half-Heusler ZrCoBi, -2% uniaxial strain along [110] by LDA => theoretical VBM–CBM gap 1.00 eV